Simulation summary

Crystal & Space group & Method & Result \\
\hline
monoclinic PrKSiSe₄ & #4 & r2SCAN+rVV10 & C11 58.2 GPa; C12 15.1 GPa; C13 13.4 GPa; C22 54.7 GPa; C23 10.3 GPa; C33 37.2 GPa \\
CsFe(SeO3)(SeO4) & R32 & r2SCAN+U & V/N 17.2 A^3/atom \\